DFT results

crystal & symmetry & case & functional & remark & result \\
\hline
an intermediate of the gas-phase ligand exchange W(CH3)6 + AlH3 → WH(CH3)5 + AlH2(CH3) & - & singlet, with both the old and the new bonds & ωB97X-D3(BJ) & - & Al-C distance (bond that the reaction forms) 2.07 Å; Al-C Mayer bond order (bond that the reaction forms) 0.62 \\
bare m-HfO2(001) surface & - & C atom (in C10H30N5Ta; bonded to 3 H and N; one of 10 alike) of reacted Ta(NMe2)5 (split into C8H24N4Ta (on Hf and O) and C2H6N (on Hf)), coverage 0.95 per nm² & PBEsol ΔSCF on r2SCAN+rVV10 geometries & not checked against measurements; the surface is metastable, as it has a lower form; includes a rearrangement of the slab; other products may be lower & core-level C 1s binding-energy shift (relative to C bonded to 3 H and N in gaseous Ta(NMe2)5) -0.09 eV \\
H interstitial near the o-HfO2(100)/a-Al2O3 interface & - & 0.2 Å into the amorphous Al2O3 from interface 1, bonded to 1 O at charge +1, bonded to 2 Al at charge -1 & HISS & one site in one model; the H stays a proton, with its electrons on the stack's own atoms; its depth differs with its charge; the same calculation in HSE06 missed its lab check & effective correlation energy U (charge 0) -2.94 eV \\
Ni(CH2CHCH2)2_ads → Ni(CH2CHCH2)(CH2CHCH)_ads + H_ads on aluminum-terminated Ni2Al3(10-11) & - & - & rev-vdW-DF2 & this method puts whole depositions too far uphill & reaction energy (each species adsorbed separately) -0.69 eV \\
near-interface Si dangling bond with three Si back-bonds at HfO2/Si(001) & - & 0.7 Å into the Si from interface 2, the lower (001) face of Si against HfO2, total charge 0, reaction: Si-H → H in one of that atom's back bonds & RPBE + transition-state theory with a kT/h prefactor & one path at one site in one model; the same calculation in HSE06 missed its lab check & log10 of the zero-point-corrected forward rate per second (at 125 °C) -1.1; log10 of the zero-point-corrected forward rate per second (at 400 °C) 4.8 \\
Ga DB backed by three As atoms near the In0.5Ga0.5As(110)/Al2O3 interface & - & 1.2 Å into the In0.5Ga0.5As from interface 1, the upper (110) face of In0.5Ga0.5As against Al2O3, total charge +1, reaction: Ga-H + H on an anion → bare Ga + H2 & HISS & one path at one site in one model; an end point may not be fully relaxed; not checked against measurements & energy of the initial state relative to the neutral dangling bond alone, H2 in the gas and a hole at the valence edge of In0.5Ga0.5As -1.87 eV; energy of the transition state relative to the neutral dangling bond alone, H2 in the gas and a hole at the valence edge of In0.5Ga0.5As -0.43 eV \\
wurtzite AlN & #186 & potassium atom occupying an aluminum lattice site (KAl), net spin 1 μB at charge -1 and 0 μB at charge -2 & HSE06 + one-dimensional multiphonon theory & the carrier changes its orbital on the way; from an extrapolated curve; other routes probably dominate; such values missed their lab check badly, and real capture can be far faster & direct multiphonon capture cross-section at 300 K (hole capture at charge -2) 1.9e-18 cm²; direct multiphonon capture cross-section at 150 K (hole capture at charge -2) 1.3e-18 cm²; direct multiphonon capture cross-section at 450 K (hole capture at charge -2) 4.8e-18 cm²; direct multiphonon capture coefficient at 300 K (hole capture at charge -2) 1.8e-11 cm³/s; activation energy of the capture cross-section near 300 K (hole capture at charge -2) 0.04 eV \\
decomposition of surface-bound NH3 to surface-bound NH2 and H on Mo(321) with 1.2 coadsorbed C6H6 per nm² & - & 1.67 nm² cell & harmonic transition-state theory on r2SCAN+rVV10//rev-vdW-DF2 & the same calculation in rev-vdW-DF2 missed its lab check on clean surfaces' barriers; any barrier to entering the layer is left out & log10 of the reaction probability per collision from the gas (300 °C, if the layer doesn't block it) 0.0 \\
indium zinc oxide (amorphous, 5 In per 1 Zn) & - & O atom (bonded to 3 In and 1 Zn; 2.79 Å from the defect) at an O vacancy holding two H (charge +2; as one H on metal and a hydroxyl; the missing O was bonded to 3 In; nearest metals In at 2.0 Å, In at 2.3 Å, In at 2.7 Å, Zn at 2.8 Å and In at 3.5 Å) & r2SCAN meta-GGA & not checked against measurements; a learned potential made the glass; without the cell's charged background, about 0.2 eV higher per unit of positive charge; with the core hole its sign may differ & initial-state O 1s binding-energy shift (relative to its element's mean in the defect-free film) 0.13 eV; initial-state O 1s binding-energy shift (relative to the same atom without the defect) 0.34 eV \\
product complex of the gas-phase ligand exchange Nb((CH3)3CN)(N(CH3)2)3 + SiH2I2 → Nb((CH3)3CN)(N(CH3)2)2I + SiH2IN(CH3)2 & - & singlet & ωB97X-D3(BJ) & - & Si-N distance (bond that the reaction forms) 1.82 Å; Si-N Mayer bond order (bond that the reaction forms) 0.81 \\
initially bare GaAs(110), after adsorbing 4.4 F per nm² & - & 1.35 nm² cell & RPBE//r2SCAN+rVV10 & a rebuilt layer, which a real surface needn't reach; r2SCAN+rVV10 missed its lab check on level shifts & shift of the vacuum level from the unmodified surface (against the potential deep in the slab) 0.89 eV \\
intermediate in the insertion Al(CH3)3(g) + SiHCl(g) → Al(SiHClCH3)(CH3)2(g) & - & singlet, with both the old and the new bonds, off the path & r2SCAN-D4//ωB97X-D3(BJ) & not checked against measurements & enthalpy at 298 K relative to the separated reactants -120.1 kJ/mol \\
non-polar orthorhombic (Pbcn) HfO2 with uncompensated vacancies on 3.12% of the O sites & - & clamped to the polar phase's (111) plane at +2% biaxial strain, in its own lowest orientation, Hf32O62 cell & r2SCAN meta-GGA & not checked against measurements & energy relative to the polar Pca21 film 39.7 meV per formula unit \\
indium zinc oxide (amorphous, 1 In per 2 Zn) & - & O atom (neighbours Zn at 2.02 Å (which has 5 O), Zn at 2.13 Å (5 O), In at 2.17 Å (5 O), In at 2.19 Å (5 O); 2.45 Å from the defect) at an O vacancy (charge 0; the missing O was bonded to 2 In and 3 Zn; nearest metals Zn at 2.0 Å, In at 2.0 Å, Zn at 2.1 Å, In at 2.2 Å and Zn at 2.5 Å) & r2SCAN with a full core hole & such values missed their lab check; a learned potential made the glass; it may ionize in a larger cell & shift of the onset of the O K-edge absorption (relative to the same atom without the defect) -0.24 eV; shift of the centroid of the O K-edge absorption (relative to the same atom without the defect) 0.00 eV \\
amorphous multicomponent oxide with In, Ga and Zn cations in a mole ratio of 2:3:1 & - & Ga atom (bonded to 5 O; 2.64 Å from the defect) at interstitial H (charge -1; as a hydroxyl; nearest metals In at 2.3 Å, Ga at 2.5 Å, Ga at 2.6 Å, Ga at 2.7 Å and Zn at 3.0 Å) & HSE06 on r2SCAN geometries & such values missed their lab check; a learned potential made the glass; metals trap two of the electrons, and in HSE06 such forms are almost never as stable as charge +1; includes a lasting rearrangement of the glass & quadrupole coupling C_Q of ⁷¹Ga -16.8 MHz \\
Ru(0001) with no preadsorbed species & - & band of the C-H stretch of CH2 bonded to C and three Ru (the higher in wavenumber of 2 such; one mode per cell) at the reacting site after the step ZnEt* → Zn* + Et* (earlier: ZnEt2 dissociates at its bond to Et), 1.0 nm² cell & r2SCAN+rVV10 & not checked against measurements; the product may have lower forms & infrared intensity (per cell, field normal to the surface) 0.7 km/mol \\
rearranged form of α-cristobalite SiO2(101) with NH2 & - & recoil ejection of Si(NH2) from the surface, kick along the outward normal to the group Si(NH2) as a whole, which has 3 Si-O bonds to the surface and whose Si lies 2.35 Å below the highest atom, 1.63 nm² cell at 0 K, one trajectory after a recoil of 25.7 eV & r2SCAN molecular dynamics & - & gain in potential energy (at 5.1 fs) 2.98 eV; gain in potential energy (at 10.35 fs) 7.77 eV; gain in potential energy (at 16.9 fs) 12.23 eV; gain in potential energy (at 24.75 fs) 14.95 eV; gain in potential energy (at 33.48 fs) 16.78 eV; gain in potential energy (at 43.61 fs) 18.02 eV \\
amorphous multicomponent oxide with In, Ga and Zn cations in a mole ratio of 2:1:3 & - & O atom (bonded to 3 In and 1 Zn at 1.96 to 2.37 Å), defect-free, quenched sample 6 & HSE06 on r2SCAN geometries & such values missed their lab check; a learned potential made the glass & quadrupole coupling C_Q of ¹⁷O 2.86 MHz \\
hexagonal BN & - & carbon atom occupying a nitrogen lattice site next to a boron-on-nitrogen antisite (CN–BN), at the measured lattice, charge 0, spin 1/2, about C1 symmetry, nucleus: N with 3 B at 1.47 to 1.48 Å, 2.76 Å from the atom with the most spin & r2SCAN on HSE06 geometries & - & net spin on the atom (in its Voronoi cell) 0.018 electrons \\
HfB2 & #191 & carbon diffusing interstitially, in the slowest direction, along [001] & r2SCAN + harmonic transition-state theory & not checked against measurements; most of the impurity would be trapped at vacancies, so a measured diffusivity would be lower & log10 of the diffusivity in m²/s (100 °C) -35.3; log10 of the diffusivity in m²/s (400 °C) -22.1; log10 of the diffusivity in m²/s (800 °C) -16.0; activation energy of diffusion (Arrhenius slope at 400 °C) 2.18 eV; log10 of the diffusion prefactor D0 in m²/s (400 °C) -5.8 \\
Re & P63/mmc & free-standing 0.74 nm diameter [2-1-10] nanowire, 8 atoms per repeat & PBEsol on rescaled r2SCAN geometries & this method missed its lab check on elements' work functions; partly reconstructed from the ideal cut & work function 4.72 eV \\
monolayer MoS2 decorated with F at 5.7 per nm² & - & recoil ejection of MoF6S2 from the surface, kick along the outward normal to the group MoF6S2 as a whole, which has 1 Mo-S bond to the surface and whose Mo lies 2.59 Å below the highest atom, 1.40 nm² cell at 0 K & PBEsol on r2SCAN geometries & not checked against measurements & frozen-atom removal energy (to take neutral MoF6S2 far away with every atom frozen) 0.72 eV \\
LiF & Fm-3m & in shear on (111) along [11-2], other stresses relaxed & r2SCAN meta-GGA & past the first instability in r2SCAN & lowest phonon frequency (over a small supercell's wavevectors without the translations, negative if imaginary, at 21% shear strain) -4.59 THz; lowest phonon frequency (over a small supercell's wavevectors without the translations, negative if imaginary, at 35% shear strain) -8.30 THz \\
CoCl2* dissociation to CoCl* and Cl* on the Co/Si-terminated CoSi(100) surface at a preadsorbed H coverage of 15.4 nm⁻² & - & 1.17 nm² cell & rev-vdW-DF2 & the barrier may be too high, as the path starts above the reactants' lowest state & Co-Cl distance in the transition state (breaking bond) 2.98 Å; magnitude of the transition state's imaginary frequency (rigid slab) 40 cm-1; net Bader charge on the adsorbate in the transition state -0.70 e; zero-point correction to the forward barrier -0.02 eV \\
reaction of the OH⁻ anion with Ga(OH)2(H2O)–AsH2 (model compound for GaAs) that cleaves the Ga–As linkage in water & - & 2 further explicit waters, etchant at 1 mol/L, hydrolysis & PBE0-D3(BJ)/SMD//B3LYP-D4 & this method missed its lab check; the change with temperature is unreliable; the metal has fewer neighbors than in many solids, so may react far more easily than its film; the metal may hold too few waters; ωB97M-V's barriers on metals are below measured ones & log10 of the Eyring rate per bond in s⁻¹ (80 °C, 1 mol/L of etchant) -0.5 \\
SiHMe3 adsorbed on bare bixbyite Y2O3(111) & - & coverage 0.52 per nm², intact & rev-vdW-DF2//r2SCAN+rVV10 & not checked against measurements; at best metastable, as a reacted form is lower in r2SCAN+rVV10 & adsorption energy (negative if bound) -0.78 eV \\
a-Ga2O3 & - & O atom (bonded to 3 Ga; 3.95 Å from the defect) at interstitial H (charge +1; as a hydroxyl; nearest metals Ga at 2.4 Å, Ga at 2.5 Å, Ga at 3.0 Å, Ga at 3.1 Å and Ga at 3.2 Å) & r2SCAN meta-GGA & such values missed their lab check; a learned potential made the glass & quadrupole coupling C_Q of ¹⁷O 7.07 MHz; field-gradient asymmetry η 0.56 \\
o-phase Hf0.5Zr0.5O2(100) on an amorphous SiO2 layer & - & O vacancy with added Cl (charge -1; 0.6 Å into the orthorhombic Hf0.5Zr0.5O2 from the interface; nearest its centre are Cl at 0.0 Å, Zr at 2.4 Å and Hf at 2.5 Å) in a stack & PBEsol on HSE06 geometries & atoms' shifts narrowly missed their lab check; one small model of the interface; the alloy is an ordered stand-in & initial-state Hf 4f binding-energy shift caused by the defect (one atom 2.8 Å from the defect's centre) 0.03 eV; initial-state O 1s binding-energy shift caused by the defect (mean over 2 atoms 2.9 Å from the defect's centre, the lower in value of 2 sorts there) -0.23 eV; initial-state O 1s binding-energy shift caused by the defect (one atom 2.9 Å from the defect's centre, the higher in value of 2 sorts there) -0.08 eV; initial-state Si 2p binding-energy shift caused by the defect (one atom 2.9 Å from the defect's centre) -0.09 eV; initial-state O 1s binding-energy shift caused by the defect (one atom 3.0 Å from the defect's centre, the lower in value of 2 sorts there) -0.46 eV; initial-state O 1s binding-energy shift caused by the defect (one atom 3.0 Å from the defect's centre, the higher in value of 2 sorts there) -0.16 eV \\
amorphous HfO2 on monolayer WSe2 & - & Hf atom (bonded to 1 H at 1.89 Å and 5 O at 2.04 to 2.12 Å; bonded to the added H; 5.4 Å into the amorphous HfO2 from the interface) at interstitial H (charge -1; 6.6 Å into the amorphous HfO2 from the interface) in a stack & HSE06 ΔSCF on HSE06+D3(BJ) geometries & atoms' shifts narrowly missed their lab check; one small model of the interface; includes a wider rearrangement of the stack; the frozen core made Hf's shifts 21% too large in test molecules & core-level Hf 4f binding-energy shift (relative to the same atom without the defect) -0.80 eV \\
anatase TiO2 & #141 & copper atom occupying a titanium lattice site (CuTi), net spin 5 μB at charge +2 and 4 μB at charge +1 & DD-r2SCAN & the same atoms are lower as another defect; the host also self-traps holes; such values missed their lab check & vertical photoionization energy (hole release from charge +2) 1.97 eV \\
protolytic elimination of CH3OH from Ta(CH3O)3(OH)2 + H2O to form Ta(CH3O)2(OH)3 in the gas phase & - & - & ωB97X-D3(BJ) & - & activation entropy at 298 K and 1 bar (from separated reactants, singlet path) -174.0 J/(mol K); zero-point contribution to the activation enthalpy (from separated reactants, singlet path) 1.5 kJ/mol \\
gas-phase silylation NiCp(NO) + SiH4 → Ni(SiH3)(NO) + CpH & - & - & ωB97X-D3(BJ) & spin-contaminated & reaction entropy at 298 K and 1 bar 67.8 J/(mol K); zero-point contribution to the reaction enthalpy 1.4 kJ/mol \\